DFT results

At the SevenNet-0 (machine-learned potential) level, Fe8Pd3Pt2Ni3 in Amm2 shows a polycrystalline shear modulus in the Voigt-Reuss-Hill approximation of 32.08 GPa, a polycrystalline Young's modulus (Hill) of 88.23 GPa, a Voigt-Reuss-Hill Poisson ratio ν_VRH of 0.375, a longitudinal sound velocity vl (polycrystalline) of 3.874 km s⁻¹, a polycrystalline transverse sound velocity of 1.732 km s⁻¹ and a Debye temperature (elastic) of 247.9 K. According to PET-OMat-S (machine-learned potential), Na3LuCl6 in R3 has a polycrystalline shear modulus in the Voigt-Reuss-Hill approximation of 8.68 GPa, a polycrystalline Young's modulus (Hill) of 22.88 GPa, a C11 of 33.14 GPa, a C12 of 16.38 GPa, a C13 of 14.95 GPa and a C33 of 30.65 GPa. At the PBEsol level, CaTa2O6 in P4/mmm (on the lattice of SrTa2O6) shows a polycrystalline shear modulus in the Voigt-Reuss-Hill approximation of 96.13 GPa, a polycrystalline Young's modulus (Hill) of 247.7 GPa, a C11 of 420.9 GPa, a C12 of 52.11 GPa and a C13 of 97.77 GPa. At the r2SCAN level, In2GaBN4 in I-42m shows a polycrystalline shear modulus in the Voigt-Reuss-Hill approximation of 97.87 GPa, a polycrystalline Young's modulus (Hill) of 250.7 GPa, a C11 of 271.0 GPa, a C12 of 141.6 GPa and a C13 of 147.7 GPa. At the PET-OMat-S (machine-learned potential) level, Zr4Pt2NiPd in P1 (P1 order with 67% unlike pairs) shows a polycrystalline shear modulus in the Voigt-Reuss-Hill approximation of 45.01 GPa, a polycrystalline Young's modulus (Hill) of 122.5 GPa, an ω_max(Γ) of the simulation cell of 205.9 cm-1, an E − E(Pm ordering) of -1.627 meV/atom, a Voigt-Reuss-Hill Poisson ratio ν_VRH of 0.361 and a longitudinal sound velocity vl (polycrystalline) of 4.493 km s⁻¹. According to MACE-MPA-0 (machine-learned potential), Ca2ScPd4Ge3 in P-4m2 has a polycrystalline shear modulus in the Voigt-Reuss-Hill approximation of 22.73 GPa, a polycrystalline Young's modulus (Hill) of 62.15 GPa, a C11 of 97.75 GPa, a C12 of 56.04 GPa, a C13 of 72.37 GPa and a C33 of 115.8 GPa. At the MACE-MPA-0 (machine-learned potential) level, AuAgCu2In in R3m shows a polycrystalline shear modulus in the Voigt-Reuss-Hill approximation of 13.91 GPa, a polycrystalline Young's modulus (Hill) of 39.50 GPa, a C11 of 93.66 GPa, a C12 of 77.61 GPa, a C13 of 68.80 GPa and a C33 of 126.6 GPa. According to EAM (force field), AuPd4 in I4/mmm has a polycrystalline shear modulus in the Voigt-Reuss-Hill approximation of 42.94 GPa, a polycrystalline Young's modulus (Hill) of 119.6 GPa, a C11 of 255.7 GPa, a C12 of 131.3 GPa, a C13 of 169.7 GPa and a C33 of 217.6 GPa.